Computed values

## α-cristobalite SiO₂(101) surface with 4.9 single silanol groups per nm², gain peak (mostly the antisymmetric C-H stretch of CH2 bonded to C and Ru) in the infrared difference spectrum (after less before, reacting groups only, field normal to the surface, 20 cm-1 line width) of the step O-H* + Ru(EtCp)(dmpd) → O-Ru(dmpd)* + EtCpH (dmpd = 2,4-dimethylpentadienyl), A_cell = 1.6 nm²
r2SCAN+rVV10 results
remark: not checked against measurements; the product may have lower forms
IR band strength gained per cell, quoted for a single line with the same peak height: 2.3 km/mol

## OH-functionalized 4H-SiC(0001) with one group per top-layer Si atom, gain peak (mostly the O-H stretch of hydrogen-bonded OH bonded to Si; the highest in wavenumber of 3 such) in the infrared difference spectrum (after less before, reacting groups only, field normal to the surface, 20 cm-1 line width) of the step O-H* + HfCl4 → O-HfCl3* + HCl, A_cell = 1.0 nm²
r2SCAN+rVV10 results
remark: not checked against measurements; an idealized termination; the product may have lower forms
IR band strength gained per cell, quoted for a single line with the same peak height: 17 km/mol